Relaxed structures from a DFT study of interstitial H at the 90° Shockley partial in Ge (Fd-3m)

They can include metastable forms and reference structures, such as a clean host or a free molecule. Learned potentials proposed many of the starting structures, and made any amorphous part.

The defect in the dipole's cell (Ge576H, charge +1), relaxed in r2SCAN:
577
Lattice="19.6666 -19.7399 -0.006 21.9507 19.7399 -0.0039 0 0 16.0607" pbc="T T T"
Ge 24.105 -13.559 0.038
Ge 17.191 -13.549 0.047
Ge 19.503 -12.732 0.036
Ge 26.372 -12.692 0.027
Ge 12.457 -10.272 0.032
Ge 14.797 -9.443 -0.003
Ge 10.131 -6.038 0.048
Ge 32.085 6.054 0.036
Ge 34.415 6.964 0.046
Ge 27.414 9.46 -0.004
Ge 29.753 10.293 0.03
Ge 15.835 12.703 0.033
Ge 22.712 12.746 0.038
Ge 18.105 13.564 0.042
Ge 25.024 13.568 0.047
Ge 21.94 -16.854 0.098
Ge 17.3 -16.01 0.089
Ge 7.8 -6.942 0.054
Ge 10.119 -3.515 0.071
Ge 33.15 -3.053 0.107
Ge 5.276 -2.868 0.114
Ge 36.939 2.9 0.103
Ge 9.04 3.029 0.115
Ge 32.095 3.522 0.056
Ge 4.542 3.729 0.099
Ge 18.008 16.016 0.101
Ge 24.92 16.029 0.093
Ge 20.275 16.866 0.102
Ge 39.633 -0.411 0.192
Ge 2.587 0.425 0.201
Ge 4.941 -0.408 0.267
Ge 37.283 0.443 0.273
Ge 9.487 0.652 0.548
Ge 32.589 -0.793 0.89
Ge 11.863 0.668 1.491
Ge 30.212 -0.693 1.585
Ge 16.446 -0.413 1.763
Ge 23.398 -0.406 1.825
Ge 18.806 0.416 1.826
Ge 25.76 0.424 1.767
Ge 29.773 -10.228 1.936
Ge 32.082 -7.095 1.935
Ge 25.214 -7 1.942
Ge 20.663 -6.161 1.942
Ge 27.513 -6.207 1.921
Ge 27.547 -3.774 1.885
Ge 20.772 -3.699 1.9
Ge 13.728 -3.626 1.898
Ge 29.854 -3.087 1.88
Ge 16.131 -2.861 1.891
Ge 23.105 -2.857 1.889
Ge 19.099 2.868 1.888
Ge 26.075 2.873 1.889
Ge 12.308 3.049 1.862
Ge 28.478 3.642 1.896
Ge 21.431 3.711 1.899
Ge 14.621 3.755 1.876
Ge 14.679 6.194 1.918
Ge 21.543 6.173 1.941
Ge 16.978 7 1.941
Ge 10.12 7.098 1.936
Ge 12.43 10.231 1.942
Ge 16.001 -12.738 2.049
Ge 22.957 -12.733 2.04
Ge 15.973 -10.265 2.009
Ge 22.913 -10.279 1.994
Ge 18.303 -9.451 1.995
Ge 11.289 -9.417 2.041
Ge 25.203 -9.442 1.981
Ge 18.334 -6.985 1.951
Ge 11.304 -6.907 2.043
Ge 34.353 -6.254 2.043
Ge 13.663 -6.111 1.958
Ge 28.546 6.127 1.955
Ge 7.85 6.255 2.047
Ge 30.907 6.919 2.035
Ge 23.872 6.999 1.951
Ge 16.999 9.445 1.982
Ge 30.922 9.432 2.036
Ge 23.907 9.464 1.995
Ge 19.291 10.285 1.995
Ge 26.237 10.282 2.008
Ge 19.254 12.74 2.043
Ge 26.213 12.755 2.048
Ge 18.485 -16.845 2.107
Ge 20.776 -16.016 2.097
Ge 13.674 -13.574 2.065
Ge 20.664 -13.561 2.05
Ge 6.587 -6.144 2.067
Ge 34.295 -3.821 2.112
Ge 6.507 -3.669 2.107
Ge 36.518 -2.89 2.109
Ge 8.826 -2.766 2.118
Ge 33.386 2.8 2.111
Ge 5.689 2.896 2.118
Ge 35.71 3.692 2.101
Ge 7.911 3.824 2.11
Ge 21.546 13.572 2.051
Ge 21.439 16.028 2.101
Ge 23.73 16.859 2.109
Ge 1.474 -0.418 2.201
Ge 40.744 0.432 2.194
Ge 36.174 -0.438 2.294
Ge 6.051 0.445 2.298
Ge 8.431 -0.324 2.485
Ge 33.819 0.382 2.572
Ge 12.928 -0.31 3.573
Ge 29.222 0.329 3.64
Ge 15.326 0.427 3.746
Ge 19.925 -0.417 3.84
Ge 26.842 -0.42 3.769
Ge 22.279 0.429 3.84
Ge 28.627 -9.45 3.947
Ge 28.625 -7.032 3.932
Ge 30.941 -6.333 3.933
Ge 24.109 -6.15 3.945
Ge 30.939 -3.933 3.906
Ge 17.28 -3.696 3.905
Ge 24.205 -3.691 3.905
Ge 19.64 -2.872 3.903
Ge 26.52 -2.868 3.886
Ge 12.558 -2.759 3.897
Ge 29.638 2.777 3.901
Ge 15.67 2.872 3.875
Ge 22.565 2.884 3.902
Ge 17.988 3.698 3.899
Ge 24.925 3.71 3.904
Ge 11.259 3.931 3.895
Ge 18.092 6.157 3.942
Ge 11.262 6.333 3.932
Ge 13.577 7.033 3.931
Ge 26.372 -12.692 4.043
Ge 12.456 -10.276 4.048
Ge 19.463 -10.273 4.008
Ge 26.337 -10.259 3.994
Ge 14.795 -9.445 4.012
Ge 21.773 -9.447 3.996
Ge 14.824 -6.96 3.97
Ge 21.8 -6.987 3.955
Ge 17.178 -6.162 3.954
Ge 25.029 6.176 3.953
Ge 20.402 6.996 3.954
Ge 27.382 6.975 3.968
Ge 13.578 9.452 3.951
Ge 20.434 9.456 3.997
Ge 27.414 9.46 4.01
Ge 15.868 10.263 3.996
Ge 22.745 10.285 4.008
Ge 29.753 10.292 4.043
Ge 15.837 12.697 4.05
Ge 21.939 -16.855 4.113
Ge 17.295 -16.015 4.105
Ge 17.188 -13.554 4.062
Ge 24.106 -13.559 4.054
Ge 19.5 -12.734 4.051
Ge 7.8 -6.943 4.068
Ge 10.131 -6.038 4.063
Ge 10.119 -3.515 4.085
Ge 33.157 -3.021 4.128
Ge 5.276 -2.868 4.128
Ge 36.94 2.882 4.121
Ge 9.041 3.029 4.129
Ge 32.08 3.531 4.081
Ge 4.542 3.728 4.114
Ge 32.076 6.055 4.059
Ge 34.409 6.959 4.063
Ge 22.712 12.746 4.052
Ge 18.103 13.567 4.056
Ge 25.023 13.568 4.062
Ge 18.003 16.02 4.113
Ge 24.92 16.029 4.107
Ge 20.273 16.866 4.116
Ge 39.632 -0.413 4.208
Ge 2.587 0.425 4.215
Ge 4.941 -0.408 4.281
Ge 37.279 0.423 4.277
Ge 32.717 -0.644 4.597
Ge 9.487 0.651 4.563
Ge 30.337 -0.659 5.533
Ge 11.863 0.668 5.506
Ge 16.447 -0.412 5.778
Ge 23.384 -0.405 5.849
Ge 18.807 0.416 5.842
Ge 25.737 0.427 5.796
Ge 32.086 -7.097 5.95
Ge 27.525 -6.188 5.934
Ge 20.768 -3.7 5.917
Ge 27.579 -3.749 5.897
Ge 13.729 -3.626 5.913
Ge 29.892 -3.043 5.887
Ge 16.131 -2.861 5.906
Ge 23.099 -2.857 5.908
Ge 19.099 2.869 5.903
Ge 26.068 2.875 5.908
Ge 12.308 3.049 5.878
Ge 28.471 3.645 5.916
Ge 21.432 3.711 5.914
Ge 14.621 3.754 5.892
Ge 14.679 6.193 5.934
Ge 15.972 -10.268 6.024
Ge 22.916 -10.276 6.009
Ge 29.775 -10.229 5.952
Ge 18.301 -9.452 6.01
Ge 25.207 -9.435 5.996
Ge 18.332 -6.987 5.967
Ge 25.224 -6.99 5.956
Ge 20.661 -6.161 5.958
Ge 13.663 -6.111 5.973
Ge 28.543 6.129 5.973
Ge 21.542 6.172 5.956
Ge 16.979 6.997 5.956
Ge 23.872 6.999 5.966
Ge 10.121 7.098 5.952
Ge 17.001 9.442 5.998
Ge 23.907 9.464 6.01
Ge 12.432 10.23 5.958
Ge 19.291 10.285 6.009
Ge 26.236 10.282 6.023
Ge 18.486 -16.846 6.12
Ge 20.776 -16.016 6.112
Ge 13.673 -13.58 6.079
Ge 20.665 -13.56 6.065
Ge 15.999 -12.74 6.063
Ge 22.958 -12.731 6.054
Ge 11.288 -9.417 6.056
Ge 11.303 -6.907 6.058
Ge 34.356 -6.25 6.055
Ge 6.587 -6.144 6.081
Ge 34.298 -3.818 6.117
Ge 6.507 -3.669 6.121
Ge 36.52 -2.886 6.124
Ge 8.826 -2.766 6.133
Ge 33.386 2.781 6.122
Ge 5.69 2.896 6.132
Ge 35.705 3.685 6.111
Ge 7.912 3.824 6.125
Ge 7.85 6.255 6.062
Ge 30.902 6.927 6.052
Ge 30.92 9.437 6.053
Ge 19.254 12.741 6.056
Ge 26.213 12.755 6.063
Ge 21.547 13.571 6.066
Ge 21.439 16.027 6.114
Ge 23.73 16.858 6.123
Ge 1.475 -0.418 6.216
Ge 40.745 0.431 6.207
Ge 36.165 -0.435 6.306
Ge 6.051 0.445 6.312
Ge 8.431 -0.324 6.499
Ge 33.789 0.342 6.512
Ge 12.929 -0.31 7.589
Ge 29.271 0.325 7.607
Ge 26.872 -0.417 7.767
Ge 15.327 0.427 7.761
Ge 28.628 -7.029 7.945
Ge 30.943 -6.329 7.944
Ge 30.947 -3.928 7.913
Ge 17.279 -3.696 7.921
Ge 24.213 -3.688 7.917
Ge 19.638 -2.871 7.92
Ge 26.531 -2.862 7.895
Ge 12.559 -2.759 7.912
Ge 19.921 -0.417 7.859
Ge 22.272 0.431 7.862
Ge 29.647 2.776 7.911
Ge 15.67 2.872 7.891
Ge 22.562 2.885 7.919
Ge 17.988 3.699 7.915
Ge 24.921 3.712 7.922
Ge 11.259 3.931 7.911
Ge 11.263 6.332 7.947
Ge 13.578 7.033 7.946
Ge 19.464 -10.272 8.022
Ge 26.338 -10.257 8.008
Ge 14.796 -9.443 8.027
Ge 21.775 -9.445 8.011
Ge 28.628 -9.447 7.961
Ge 14.824 -6.959 7.985
Ge 21.803 -6.985 7.97
Ge 17.177 -6.162 7.969
Ge 24.113 -6.147 7.959
Ge 18.092 6.158 7.959
Ge 25.027 6.177 7.969
Ge 20.402 6.996 7.969
Ge 27.38 6.978 7.984
Ge 13.58 9.451 7.966
Ge 20.434 9.456 8.011
Ge 27.413 9.462 8.026
Ge 15.869 10.262 8.01
Ge 22.745 10.284 8.023
Ge 21.942 -16.854 8.127
Ge 17.296 -16.014 8.118
Ge 17.19 -13.554 8.075
Ge 24.107 -13.558 8.068
Ge 19.501 -12.733 8.065
Ge 26.373 -12.69 8.058
Ge 12.456 -10.275 8.062
Ge 7.799 -6.94 8.083
Ge 10.131 -6.037 8.078
Ge 10.119 -3.515 8.101
Ge 33.164 -3.02 8.133
Ge 5.276 -2.869 8.143
Ge 36.94 2.882 8.13
Ge 9.04 3.028 8.145
Ge 32.086 3.537 8.084
Ge 4.544 3.729 8.129
Ge 32.078 6.059 8.07
Ge 34.41 6.961 8.075
Ge 29.751 10.297 8.058
Ge 15.839 12.695 8.06
Ge 22.712 12.745 8.067
Ge 18.105 13.567 8.07
Ge 25.024 13.567 8.077
Ge 18.007 16.02 8.123
Ge 24.921 16.028 8.121
Ge 20.275 16.866 8.13
Ge 39.634 -0.413 8.22
Ge 2.59 0.425 8.228
Ge 4.943 -0.409 8.296
Ge 37.281 0.423 8.283
Ge 32.711 -0.644 8.562
Ge 9.487 0.651 8.578
Ge 30.343 -0.658 9.533
Ge 11.862 0.668 9.521
Ge 16.445 -0.412 9.795
Ge 25.758 0.426 9.8
Ge 27.527 -6.186 9.947
Ge 20.772 -3.698 9.931
Ge 27.583 -3.747 9.908
Ge 13.728 -3.625 9.928
Ge 29.896 -3.041 9.893
Ge 16.13 -2.861 9.922
Ge 23.104 -2.855 9.92
Ge 23.397 -0.404 9.859
Ge 18.805 0.417 9.86
Ge 19.098 2.869 9.92
Ge 26.072 2.876 9.921
Ge 12.308 3.049 9.893
Ge 28.474 3.645 9.924
Ge 21.431 3.712 9.931
Ge 14.621 3.755 9.907
Ge 14.679 6.194 9.95
Ge 15.974 -10.265 10.038
Ge 22.918 -10.274 10.023
Ge 29.775 -10.228 9.966
Ge 18.303 -9.45 10.024
Ge 25.209 -9.433 10.011
Ge 32.087 -7.095 9.961
Ge 18.334 -6.985 9.982
Ge 25.226 -6.989 9.97
Ge 20.664 -6.16 9.972
Ge 13.663 -6.11 9.987
Ge 28.544 6.13 9.986
Ge 21.542 6.173 9.973
Ge 16.978 7 9.973
Ge 23.872 7 9.983
Ge 10.121 7.099 9.966
Ge 16.999 9.446 10.015
Ge 23.907 9.465 10.026
Ge 12.432 10.231 9.971
Ge 19.292 10.284 10.025
Ge 26.236 10.282 10.04
Ge 18.491 -16.843 10.131
Ge 20.78 -16.014 10.125
Ge 13.676 -13.575 10.091
Ge 20.667 -13.558 10.079
Ge 16.002 -12.737 10.076
Ge 22.96 -12.729 10.069
Ge 11.289 -9.414 10.069
Ge 11.303 -6.905 10.073
Ge 34.359 -6.253 10.066
Ge 6.587 -6.143 10.098
Ge 34.306 -3.823 10.117
Ge 6.507 -3.669 10.138
Ge 36.524 -2.887 10.134
Ge 8.825 -2.766 10.148
Ge 33.388 2.79 10.124
Ge 5.689 2.896 10.148
Ge 35.709 3.69 10.12
Ge 7.911 3.824 10.141
Ge 7.851 6.255 10.077
Ge 30.901 6.935 10.06
Ge 30.919 9.442 10.066
Ge 19.255 12.739 10.07
Ge 26.213 12.755 10.079
Ge 21.547 13.57 10.081
Ge 21.442 16.027 10.127
Ge 23.732 16.858 10.138
Ge 1.481 -0.418 10.229
Ge 40.754 0.434 10.214
Ge 36.169 -0.435 10.312
Ge 6.05 0.445 10.329
Ge 8.43 -0.324 10.515
Ge 33.791 0.347 10.47
Ge 12.927 -0.31 11.605
Ge 29.28 0.326 11.616
Ge 26.879 -0.416 11.782
Ge 15.325 0.427 11.777
Ge 30.946 -3.931 11.922
Ge 17.28 -3.695 11.935
Ge 24.215 -3.687 11.93
Ge 19.64 -2.87 11.934
Ge 26.534 -2.862 11.906
Ge 12.558 -2.759 11.927
Ge 19.927 -0.417 11.872
Ge 22.281 0.43 11.874
Ge 29.645 2.778 11.924
Ge 15.669 2.872 11.906
Ge 22.565 2.884 11.934
Ge 17.987 3.699 11.931
Ge 24.925 3.709 11.936
Ge 11.259 3.932 11.926
Ge 19.466 -10.269 12.037
Ge 26.338 -10.257 12.023
Ge 14.798 -9.441 12.041
Ge 21.777 -9.443 12.025
Ge 28.628 -9.447 11.976
Ge 14.825 -6.957 11.999
Ge 21.804 -6.983 11.984
Ge 28.627 -7.029 11.958
Ge 30.943 -6.332 11.956
Ge 17.179 -6.161 11.984
Ge 24.114 -6.146 11.973
Ge 18.091 6.158 11.974
Ge 25.029 6.176 11.985
Ge 11.262 6.333 11.962
Ge 13.578 7.035 11.962
Ge 20.402 6.996 11.985
Ge 27.383 6.974 12
Ge 13.579 9.454 11.982
Ge 20.434 9.457 12.028
Ge 27.414 9.459 12.043
Ge 15.867 10.268 12.029
Ge 22.745 10.285 12.039
Ge 21.94 -16.854 12.143
Ge 17.307 -16.009 12.13
Ge 24.107 -13.558 12.084
Ge 17.193 -13.548 12.089
Ge 19.505 -12.73 12.08
Ge 26.373 -12.69 12.073
Ge 12.458 -10.269 12.076
Ge 7.799 -6.942 12.1
Ge 10.131 -6.037 12.094
Ge 10.119 -3.515 12.116
Ge 33.169 -3.034 12.129
Ge 36.951 2.895 12.137
Ge 32.079 3.56 12.072
Ge 4.542 3.73 12.145
Ge 32.078 6.077 12.077
Ge 34.414 6.968 12.086
Ge 29.752 10.294 12.075
Ge 15.835 12.705 12.08
Ge 22.712 12.746 12.083
Ge 18.106 13.564 12.084
Ge 25.024 13.568 12.093
Ge 18.012 16.016 12.131
Ge 24.92 16.029 12.138
Ge 20.28 16.865 12.145
Ge 5.276 -2.868 12.159
Ge 39.652 -0.412 12.229
Ge 2.587 0.425 12.246
Ge 9.04 3.029 12.16
Ge 4.942 -0.408 12.313
Ge 37.306 0.435 12.272
Ge 32.688 -0.662 12.506
Ge 9.486 0.651 12.594
Ge 30.345 -0.661 13.549
Ge 11.862 0.668 13.537
Ge 16.446 -0.412 13.809
Ge 25.763 0.424 13.815
Ge 20.772 -3.697 13.945
Ge 27.582 -3.747 13.921
Ge 13.729 -3.626 13.943
Ge 29.899 -3.045 13.905
Ge 16.131 -2.861 13.937
Ge 23.104 -2.856 13.934
Ge 23.4 -0.404 13.875
Ge 18.806 0.416 13.872
Ge 19.099 2.868 13.934
Ge 26.074 2.873 13.938
Ge 12.307 3.049 13.908
Ge 28.478 3.638 13.943
Ge 21.431 3.711 13.945
Ge 14.62 3.755 13.922
Ge 22.918 -10.274 14.038
Ge 29.775 -10.226 13.981
Ge 18.307 -9.446 14.04
Ge 25.209 -9.434 14.026
Ge 32.084 -7.089 13.978
Ge 18.335 -6.982 13.997
Ge 25.226 -6.989 13.985
Ge 20.665 -6.159 13.987
Ge 27.527 -6.187 13.961
Ge 13.663 -6.111 14.003
Ge 28.546 6.125 14.003
Ge 14.679 6.194 13.964
Ge 21.542 6.173 13.987
Ge 16.978 6.999 13.987
Ge 23.872 6.999 13.997
Ge 10.122 7.1 13.981
Ge 16.999 9.445 14.03
Ge 23.907 9.464 14.041
Ge 12.433 10.235 13.988
Ge 19.291 10.285 14.041
Ge 20.777 -16.014 14.143
Ge 13.684 -13.552 14.105
Ge 20.666 -13.558 14.095
Ge 16.012 -12.728 14.092
Ge 22.959 -12.73 14.085
Ge 15.977 -10.258 14.053
Ge 11.29 -9.416 14.086
Ge 11.304 -6.907 14.089
Ge 34.353 -6.237 14.09
Ge 6.587 -6.144 14.113
Ge 34.301 -3.795 14.133
Ge 36.538 -2.902 14.149
Ge 33.402 2.874 14.106
Ge 35.739 3.72 14.131
Ge 7.851 6.256 14.092
Ge 30.905 6.926 14.081
Ge 30.921 9.437 14.084
Ge 26.237 10.282 14.054
Ge 19.254 12.74 14.087
Ge 26.213 12.755 14.094
Ge 21.547 13.571 14.098
Ge 21.44 16.027 14.146
Ge 18.486 -16.843 14.15
Ge 6.507 -3.669 14.153
Ge 8.825 -2.766 14.164
Ge 1.475 -0.417 14.248
Ge 33.953 0.45 14.197
Ge 40.745 0.434 14.238
Ge 5.69 2.897 14.163
Ge 7.912 3.825 14.156
Ge 23.73 16.859 14.154
Ge 36.256 -0.447 14.324
Ge 6.051 0.445 14.344
Ge 8.43 -0.324 14.531
Ge 12.928 -0.31 15.619
H 32.935 0.166 15.588
Ge 29.291 0.316 15.64
Ge 26.883 -0.425 15.797
Ge 15.326 0.427 15.791
Ge 30.923 -3.934 15.946
Ge 24.211 -3.69 15.944
Ge 19.64 -2.871 15.949
Ge 26.531 -2.87 15.922
Ge 12.558 -2.759 15.942
Ge 19.925 -0.417 15.886
Ge 22.278 0.43 15.887
Ge 29.653 2.768 15.942
Ge 15.67 2.872 15.921
Ge 22.564 2.884 15.948
Ge 17.988 3.698 15.945
Ge 11.258 3.932 15.941
Ge 26.336 -10.259 16.038
Ge 28.626 -9.451 15.991
Ge 21.775 -9.445 16.041
Ge 14.825 -6.959 16.015
Ge 21.802 -6.985 15.999
Ge 28.62 -7.033 15.975
Ge 30.936 -6.335 15.976
Ge 17.179 -6.161 15.999
Ge 24.113 -6.149 15.988
Ge 17.28 -3.695 15.951
Ge 24.924 3.71 15.95
Ge 18.091 6.158 15.989
Ge 25.029 6.176 15.999
Ge 11.262 6.333 15.977
Ge 13.577 7.035 15.976
Ge 20.402 6.996 16
Ge 27.382 6.975 16.014
Ge 13.578 9.453 15.997
Ge 20.434 9.457 16.043
Ge 15.867 10.267 16.041
Ge 19.464 -10.27 16.053
Ge 22.745 10.284 16.054
